Formula  System  Theory  Remark  E_B(Si 2p3/2) (adsorbate-free surface E_vac = 0, calibrated to one experimental line) [eV]  ΔE_B(Si 2p3/2) relative to the substrate line [eV]  Si 2p3/2 CLS in the initial-state approximation, relative to the substrate peak [eV]  Relaxation contribution to the Si 2p3/2 chemical shift with respect to the substrate peak [eV]
Si(100)-(2×1) slab with one OH at the same end of every dimer in a row and one H at the opposite end  surface Si atom (bonded to 3 Si, and to Cl of the adsorbate; 1.6 Å below the adsorbate-free surface's top heavy atom) beside reacted BCl3 (split into BCl2HO (with OH from the slab, with no bond to the surface) and Cl (on Si)), coverage 0.85 × 10¹⁴ cm⁻²  r2SCAN ΔSCF on r2SCAN+rVV10 geometries  its lab check passed, but had no case like this; other products may be lower  104.64  1.07  0.84  0.23